DFT results

PET-OMat-S (machine-learned potential) gives CGeMn2Y in #63 a K0 of 135 GPa. PBE gives the point defect Zn_In in CuInSe2 in #115 (1 out of 8) (remark: doubtful) a substitution energy of 0.0 eV. PBE gives the point defect Br_S in InS2Ta in #156 (1 out of 18) a density of states within about 0.4 eV of the Fermi energy of 0.331 states/eV per atom. r²SCAN+rVV10 predicts that an ultrathin sheet of β-ClNZr (1-layer) has a hole effective mass mh* harmonically averaged over directions of 2.287 m0. PBEsol predicts that AlGa2Sb3 in #20 has a computed largest gap near EF of 0.449 eV and a computed HOMO-LUMO gap of 0.449 eV. PBE+D3 predicts that an ultrathin sheet of Ga2SeTe in #164 (2 monolayers) has an EA of 3.9 eV. PET-MAD-S 1.6 (machine-learned potential) predicts that the (110) surface plane of CsCl-type AlRh (8.5-Å-thick slab) has a γ_surf of 2.1 J/m². PBE gives the (110) surface of HfW in Pm-3m (14.0 Å film) a vacuum work function of 4.3 eV. PBE gives the (11-20) surface plane of CGeSiSn in #156 (3.7-Å-thick slab) a γ_surf of 0.7 J/m². PBE+D3(BJ) gives the point defect Nb_Ta in SSe3TaW in #156 (1 out of 4) a density of states within about 0.4 eV of the Fermi energy of 0.382 states/eV per atom. PBEsol gives the (100) surface of CoNiSi2 in P21 (8.8 Å film) a density of states within about 0.2 eV of the Fermi energy of 0.561 states/eV per atom. LDA predicts that the (010) surface plane of α-F2Pb (7.7-Å-thick slab) has a computed Eg^dir of 4.352 eV. In the lab, bulk F2Pb (cubic, Fm-3m) shows a band gap of 5.0 eV. vdW-DF gives the (11-20) surface plane of GeHg2Li4Mg in #160 (11.4-Å-thick slab) a vacuum work function of 3.2 eV. PBEsol predicts that the point defect Sb_Sc^0 in LaSbSc in #139 (30 atoms/cell) has a mean outward relaxation of the nearest neighbours around the defect of -0.014 Å and a largest atomic shift in the host crystal of 0.305 Å. SCAN predicts that Cd substituting for Al (site 3 of 4) in Al4Se3S in P3m1 (1 in 16) (remark: doubtful: it includes the strain energy of another functional's geometry) has a substitution energy of 1.6 eV. PET-OMat-S (machine-learned potential) predicts that the point defect P_C (next to 3 Mo and 3 Ti) in Al2C2Mo3Ti in #156 (1 out of 8) has a substitution energy of 1.5 eV.